hexagonal tantalum(III) nitride (TaN) [P-6m2, hexagonal], Ta-site K (KTa), Δμi ≤ 0 and vacancy E_f ≥ 0 as the only bounds on the rich limits, no limits from other compounds; RPBE on r2SCAN geometries (remark: not checked against measurements; a structure wasn't relaxed in its final electronic state); dissolution energy of K from bulk K (Ta-rich) 6.96 eV; dissolution energy of K from bulk K (N-rich) 5.07 eV
hexagonal Ti2AlC [P63/mmc, hexagonal], C-site Pt (PtC); PBEsol on r2SCAN geometries (remark: not checked against measurements); Pt impurity formation energy, referenced to bulk Pt and diamond 5.21 eV
interstitially incorporated Hf in amorphous W39Si23N38, largest-void insertion with ionic relaxation, mean of the per-site values; PBEsol on r2SCAN geometries (remark: not checked against measurements; a learned potential made the glass; the glass settled further at some sites; an estimate, as the glass settled further at some sites); solution energy referenced to bulk Hf -2.22 eV
cubic Mo3Al [Pm-3n, cubic], Mo-site Ga (GaMo), Δμi ≤ 0 and vacancy E_f ≥ 0 as the only bounds on the rich limits, no limits from other compounds; PBEsol on r2SCAN geometries (remark: not checked against measurements); dissolution energy of Ga from bulk Ga (Mo-rich) 1.28 eV; dissolution energy of Ga from bulk Ga (Al-rich) 0.96 eV
RhAl [Pm-3m], Ni on Rh's site; PBEsol on r2SCAN geometries (remark: not checked against measurements); solution energy of Ni relative to bulk Ni and bulk Rh 1.17 eV
Ti2CN [I41/amd], Sb on Ti's site, an ordered alloy; r2SCAN meta-GGA (remark: not checked against measurements); solution energy of Sb relative to bulk Sb and bulk Ti 7.61 eV
TiSi2O6 in the amorphous state, one CO molecule, deepest energy well in a single cell, centered 2.62 Å from the closest atom of the undisturbed matrix, with a closest contact of 2.60 Å between C and Ti; r2SCAN+rVV10 (remark: not checked against measurements; a learned potential made the glass; bonds of the glass change; counted from a lower form of the glass); solution energy (relative to the free gas, negative if bound) -0.33 eV; ZPE term in the dissolution energy 0.05 eV
cubic trinickel silicide (Ni3Si) [Pm-3m, cubic], Si-site Bi (BiSi); PBEsol on r2SCAN geometries (remark: not checked against measurements); solution energy of Bi relative to bulk Bi and bulk Si 3.35 eV
tetragonal tungsten silicide (WSi2) [I4/mmm, tetragonal], Si-site K (KSi), Δμi ≤ 0 and vacancy E_f ≥ 0 as the only bounds on the rich limits, no limits from other compounds; RPBE on r2SCAN geometries (remark: not checked against measurements; may not be converged with the cell's size); dissolution energy of K from bulk K (W-rich) 6.66 eV; dissolution energy of K from bulk K (Si-rich) 7.11 eV
tetragonal niobium trialuminide (NbAl3) [I4/mmm, tetragonal], Al-site Au (AuAl), lowest-energy inequivalent site; r2SCAN meta-GGA (remark: not checked against measurements); solution energy of Au relative to bulk Au and bulk Al 0.40 eV
an extra Li atom in amorphous Ta75Si25, relaxed from the largest voids, mean over sites; RPBE on r2SCAN geometries (remark: not checked against measurements; a learned potential made the glass); solution energy referenced to bulk Li 1.37 eV
amorphous LaAlO3, one H2 molecule, at one cell's lowest site, centred 2.4 Å from the nearest atom of the undisturbed glass, closest contact H to O 2.29 Å; r2SCAN on r2SCAN+rVV10 geometries (remark: not checked against measurements; a learned potential made the glass); solution energy (relative to the free gas, negative if bound) 0.21 eV
Y2O3 in the amorphous state, one Ar atom, deepest energy well in a single cell, centered 1.04 Å from the closest atom of the undisturbed matrix, with a closest contact of 2.84 Å between Ar and O; r2SCAN on r2SCAN+rVV10 geometries (remark: not checked against measurements; a learned potential made the glass; bonds of the glass change); solution energy (relative to the free gas, negative if bound) 0.86 eV
TaB2 [P6/mmm], Au on Ta's site; PBEsol on r2SCAN geometries (remark: not checked against measurements); solution energy of Au relative to bulk Au and bulk Ta 5.17 eV
trigonal tantalum heminitride (Ta2N) [P-31m, trigonal], Ar at a vacancy trap on the Ta sublattice, Ar coordinated by 4 N and 5 Ta, vacancy formation energy included, Ar referenced to Ar gas and removed Ta to elemental Ta; r2SCAN+rVV10 on rescaled r2SCAN geometries (remark: not checked against measurements); solution energy without ZPE correction 7.82 eV; energy of solution corrected for zero-point vibrations using r2SCAN frequencies 7.87 eV
IrO2 [P42/mnm], interstitial Li; r2SCAN meta-GGA (remark: not checked against measurements); solution energy of Li relative to bulk Li -1.47 eV